Computed values

[r2SCAN+rVV10//rev-vdW-DF2] the reaction Al(N(CH3)2)(iPr-amd)* → Al(iPr-amd)* + N(CH3)2* on Al/Cu-terminated η2-CuAl(001) (axes b < c < a), iPr-amd: N,N'-diisopropylacetamidinate (remark: the same calculation in rev-vdW-DF2 missed its lab check): ETS − EIS, with the adsorbed reactant as initial state = 1.29 eV
[r2SCAN] amorphous In-Zn oxide (In:Zn = 2:1), O atom (bonded to 2 In and 2 Zn; 3.50 Å from the defect) at an O vacancy holding two H (charge +2; as one H on metal and a hydroxyl; the missing O was bonded to 1 In and 2 Zn; nearest metals Zn at 1.7 Å, In at 2.1 Å, Zn at 2.5 Å, In at 3.4 Å and In at 3.5 Å) (remark: such values missed their lab check; a learned potential made the glass): C_Q (e²qQ/h) of ¹⁷O = -3.13 MHz, electric field gradient asymmetry parameter = 0.56
[binary-encounter-Bethe (BEB) theory on G0W0 levels//ωB97X-D3(BJ)] gaseous CHFClBr, name: bromochlorofluoromethane (remark: not checked against measurements): total electron-impact ionization cross section at 12 eV = 0.174 Å², total electron-impact ionization cross section at 15 eV = 1.39 Å², total electron-impact ionization cross section at 20 eV = 3.62 Å², total electron-impact ionization cross section at 30 eV = 6.91 Å², total electron-impact ionization cross section at 50 eV = 9.72 Å², total electron-impact ionization cross section at 70 eV = 10.4 Å²
[B2GP-PLYP-D3(BJ)//ωB97X-D3(BJ)] gaseous Mo(C2H4)(CO), name: carbonyl(ethylene)molybdenum (remark: not checked against measurements; a ground state's spin is unsure; this method's vertical and adiabatic electronic energies are in an impossible order, so at least one is poor): EA_adiab = 1.12 eV, vertical detachment energy (VDE) of the anion = 0.95 eV